Computed values

1. a Si dangling bond (backed by three Si) near the interface of HfO2 on Si(001), 0.7 Å into the Si from interface 2, the lower (001) face of Si against HfO2, total charge 0, reaction: Si-H + NH3 → Si-NH2 + H2: hybrid DFT (HSE06) (remark: one path at one site in one model; an end point may not be fully relaxed; the products have a lower arrangement; not checked against measurements) energy of the reaction end point, taking the isolated charge-neutral passivated site plus NH$_{3}$(g) as zero -0.37 eV
2. near-interface trivalent silicon (two Si back bonds, one O back bond), Al$_{2}$O$_{3}$ on Si(001), 0.6 Å into the Si from interface 1, the upper (001) face of Si against Al2O3, total charge 0, reaction: Si-H + NH3 → Si-NH2 + H2: RPBE (remark: one path at one site in one model; the bonds that change differ from those named; the products have a lower arrangement; not checked against measurements) energy of the reaction end point, taking the isolated charge-neutral passivated site plus NH$_{3}$(g) as zero 1.46 eV